Within r2SCAN linear response, trigonal Fe₂Ru₃Ga [P3̄m1] (transition: Néel) is found to have a molecular-field Néel point from a linear-response calculation of 623 K. MnFe3B2 [Fdd2] was studied in a learned potential, on a structure that the potential relaxed and DFT didn't, where its volume after relaxation with a machine-learning interatomic potential instead of DFT equals 9.05 Å^3/atom, its MLIP formation energy (MLIP-relaxed structure, no DFT relaxation) equals -0.220 eV atom⁻¹ and its ML-potential decomposition energy (negative if stable, structure relaxed by the potential and not by DFT) equals 40 meV/atom. Within r²SCAN, Sr3PtN2S2 [P4/mmm] is found to have a mass density of 5.21 g/cm3, an energy relative to the most stable decomposition products of 226 meV/atom and a cohesive energy of 4.64 eV atom⁻¹. triclinic CuHg₃AlO₅ [P1̄] was studied in r2SCAN+rVV10, where its magnetization M equals 0.0 μB per atom. Within r²SCAN, monoclinic BaLa₃Y₂ScHfO₁₂ [P2₁] is found to have an incompressibility of 153 GPa. orthorhombic Ca₃TbAlTi₃O₁₂ [Ibca] was studied in B3LYP (remark: 4f moments left out), where its magnetization M equals 0.0 μB per atom. Within HSE, K6Ag6BrF23 [Fmm2] is found to have a calculated smallest direct band-gap energy E_g,dir of 2.17 eV and a bandgap calculated with spin–orbit coupling (SOC) of 2.15 eV. tetragonal MnHfTi₄N₅ [P4/nmm] was studied in GGA-PBEsol (remark: the magnetic order is undecided), where its max. atomic moment equals 0.22 μB, its saturation magnetic polarisation J_s equals 0.02 T, its absolute value of the spin polarization at E_F equals 1 % and its energy gain of the FM state over the most stable alternative spin configuration equals 1 meV per magnetic atom. monoclinic InC₂ [P2₁/m] was studied in r2SCAN+rVV10, where its mass density equals 4.56 g/cm3, its energy relative to the most stable decomposition products equals 101 meV/atom, its cohesive energy equals 5.92 eV atom⁻¹ and its DOS at E_F equals 0.22 per eV per atom. orthorhombic Dy₂MgS₄ [Cmc2₁] was studied in r²SCAN (remark: 4f moments left out), where its magnetization M equals 0.0 μB per atom. monoclinic CuSiO₃ (copper metasilicate) [P2₁/c] was studied in r2SCAN+U, where its mass density equals 4.17 g/cm3 and its energy relative to the most stable decomposition products equals 45 meV/atom. monoclinic NiScRhO₅ [P2₁/c] was studied in r2SCAN+U, where its mass density equals 5.69 g/cm3, its energy relative to the most stable decomposition products equals 105 meV/atom and its DOS at E_F equals 0.28 per eV per atom.